{"formula": "MnBi", "sg": "P6_3/mmc", "case": "(10-10) face, 7.5 Å slab", "xc": "WC", "net magnetic moment [μB per atom]": 1.83}
{"formula": "TbLaTe6", "sg": "Amm2", "case": "nanosheet, 2 ML", "xc": "DFT (r2SCAN)", "remark": "not the ground state", "net magnetic moment [μB per atom]": 0.75}